First-principles data

Crystal; Space group; Case; Functional; Result
CuSnO2; -; sheet, +1.2% uniaxial strain in its plane, at right angles to a shortest lattice vector; MACE-MPA-0 (machine-learned potential); "energy difference ΔE with respect to the unstrained lattice 0.571 meV/atom; uniaxial stress (tension positive) 0.406 N/m"
GeC; P3m1, #156; -1.5% biaxial strain in the (0001) plane; SevenNet-l3i5+D3(BJ) (machine-learned potential); "energy difference ΔE with respect to the unstrained lattice 7.811 meV/atom; ⟨σ∥⟩ (tension positive) -7.272 GPa"
rocksalt LaP; Fm-3m, #225; -1.5% biaxial strain in the (001) plane; PET-OMAD-S (machine-learned potential); "energy difference ΔE with respect to the unstrained lattice 7.031 meV/atom; ⟨σ∥⟩ (tension positive) -2.953 GPa"
Ge3Si7; R3m, #160; +1.6% biaxial strain in the (010) plane, other dimensions held; PBEsol; "energy difference ΔE with respect to the unstrained lattice 6.900 meV/atom; ⟨σ∥⟩ (tension positive) 3.219 GPa"